First-principles data

amorphous Ga-Zn oxide (Ga:Zn = 2:1), O atom (bonded to 3 Ga; 3.34 Å from the defect) at interstitial H (charge -1; as H on metal; nearest metals Ga at 1.6 Å, Zn at 2.5 Å, Zn at 3.0 Å, Zn at 3.1 Å and Zn at 3.2 Å) by LAK on r2SCAN geometries (remark: such values missed their lab check; a learned potential made the glass; usually not the lowest form at this charge) → ¹⁷O quadrupole coupling constant (C_Q) 5.32 MHz
N_O defect near the interface between amorphous HfO$_2$ and the amorphous InGa$_3$Zn$_2$O$_8$ beneath it, 1.5 Å deep in the a-InGa$_3$Zn$_2$O$_8$ layer measured from interface 1, bonded to 2 Ga and 1 Hf by HSE06 (remark: one site in one model; a nearby site is lower; a lower state of another sort isn't counted; includes a wider rearrangement of the stack; not converged with the cell's size; an unsure charge correction; its depth differs with its charge; this method missed its lab check) → effective correlation energy U_eff at charge state +4 0.06 eV, effective correlation energy U_eff at charge state +3 0.25 eV